Calculations on the reaction Mo(CO)5* + H2 → Mo(CO)4(H2)* + CO on amorphous HfO2 (6.7 OH/nm²) after the reaction Mo(CO)6 → Mo(CO)5* + CO (lateral cell area: 1.19 nm²) with r2SCAN+rVV10 (remark: one patch of a glass that a learned potential made) yield a Bader partial charge on the reacting Mo atom in the transition-state structure of 1.47 e and a Bader partial charge on the reacting C atom in the transition-state structure of 1.19 e.
With rev-vdW-DF2//r2SCAN+rVV10, we obtain for the reaction HfCp(NMe2)3 → C11H22HfN3* + H* (by C-H scission; HfCp(NMe2)3 = (cyclopentadienyl)tris(dimethylamido)hafnium) at a full inhibitor layer of (dimethylamino)dimethyl(octyl)silane (bound by SiMe2(nOct)(NMe2) → SiC12H28N* + ½ H2; 1.3 per nm²), less one molecule per cell, on bare Cu(111) (1.48 nm² cell) (remark: not checked against measurements) an apparent barrier (transition state vs. separated reactants) of -0.51 eV, an activation energy from the adsorbed state of 0.67 eV, an inhibitor-induced shift in transition-state energy (inhibited minus uninhibited surface, each at its best site) of -0.16 eV and a ΔE, separated reactants → adsorbed products of -0.76 eV.